Simulation summary

Crystal; Case; Theory; Remark; Result
β-Si3N4(0001) with 6.0 NH2 and 6.0 NH per nm²; "reaction N-AlMeCl* + N2H4 → N-AlCl(NHNH2)* + CH4 (co-reactant's ligand exchange; following N-H* + AlMe2Cl → N-AlMeCl* + CH4; the grafted Al is bonded to one N and two NH2 of the surface), 1.50 nm² cell"; r2SCAN+rVV10; -; "ZPVE correction to ΔE‡ referenced to the adsorbed reactants -0.11 eV; ΔZPE‡ relative to the separated reactants -0.06 eV; vibrational zero-point contribution to the adsorption energy ΔE_ads in the pre-reaction complex 0.05 eV; ΔZPVE from isolated reactants to isolated products -0.02 eV"
hydrogen-terminated germanium (111) with one Ge-H bond per top-layer atom; etch step (*Ge)SiF3 + HCl(g) → *GeH + SiClF3(g) (HCl breaking the last Si-Ge back bond), 1.25 nm² surface cell; r2SCAN+rVV10; -; "barrier ZPE correction (referenced to the adsorbed initial state) -0.05 eV; ZPE correction to E_TS (referenced to the separated reactants) -0.02 eV; ZPE(adsorbed reactant state) − ZPE(separated reactants) 0.03 eV; zero-point correction ΔE_ZPE to the energy of reaction from isolated reactants to isolated products 0.05 eV"
α-cristobalite SiO2(101) slab with 4.9 single Si–OH groups per square nanometer of surface; reaction O-H* + SnCl4 → O-SnCl3* + HCl (first ligand exchange), 1.63 nm² supercell; r2SCAN+rVV10; -; "ZPVE correction to ΔE‡ referenced to the adsorbed reactants -0.03 eV; ΔZPE‡ relative to the separated reactants -0.01 eV; vibrational zero-point contribution to the adsorption energy ΔE_ads in the pre-reaction complex 0.02 eV; ΔZPVE from isolated reactants to isolated products -0.14 eV"
4H-SiC(0001):H (1 H per top Si); etch step (*C)3Si• + PF5(g) → (*C)3SiF + PF4(g) (the dangling bond taking F from PF5), 0.98 nm² surface cell; r2SCAN+rVV10; on the hexagonally stacked one of this polytype's two terraces; "barrier ZPE correction (referenced to the adsorbed initial state) -0.06 eV; ZPE correction to E_TS (referenced to the separated reactants) -0.06 eV; ZPE(adsorbed reactant state) − ZPE(separated reactants) 0 eV; zero-point correction ΔE_ZPE to the energy of reaction from isolated reactants to isolated products -0.04 eV"
hydroxylated monoclinic-phase HfO2 (-111), OH site density 2.3 per nm² terminal plus 2.3 per nm² bridging; reaction O-H* + V(NMe2)4 → O-V(NMe2)3* + HNMe2 (first ligand exchange), 1.31 nm² surface cell; r2SCAN+rVV10; -; "zero-point vibrational contribution to the activation energy out of the adsorbed precursor state -0.08 eV; zero-point correction to E_TS, with the separated reactants as the zero of energy -0.07 eV; change in the pre-reaction adsorption energy on including ZPE 0.01 eV; difference in zero-point energy between the separated products and the separated reactants (products minus reactants) 0.00 eV"
bare wurtzite ZnO(10-10); reaction GaMe3 → GaMe2* + Me* (dissociative adsorption), 1.34 nm² cell; r2SCAN+rVV10; -; "zero-point vibrational contribution to the activation energy out of the adsorbed precursor state -0.02 eV; zero-point correction to E_TS, with the separated reactants as the zero of energy -0.02 eV; change in the pre-reaction adsorption energy on including ZPE 0.00 eV; ZPE correction to the reaction energy, separated reactants → product -0.01 eV"
Si(111) with one H bonded to every outermost Si atom; "etch step Br2(g) → Br (on a further H) + Br (on a further Si), with the surface's Si-Si and Si-H parted, which frees HBr, with the surface's Si-H formed (the first reaction of Br2 near the Si-Si back bond of (*Si)2SiBr2; once the site has reacted with 1 HBr), 1.15 nm² surface cell"; r2SCAN+rVV10; -; "ZPE correction to E_a (from the adsorbed state) 0.00 eV; ZPE(TS) − ZPE(separated reactants) 0.01 eV; ZPE contribution to the adsorption energy of the unreacted adsorbed state 0.01 eV; ZPE correction to the reaction energy (separated reactants → product) -0.05 eV"
bare (-111) surface of monoclinic ZrO2; "reaction TiCl3* → TiCl2* + Cl* (further dissociation; following TiCl4 → TiCl3* + Cl*; the grafted Ti is bonded to two O of the surface), 1.33 nm² surface cell"; r2SCAN+rVV10; -; "change in activation barrier due to zero-point energy -0.01 eV; ΔE_ZPE of the reaction 0.00 eV"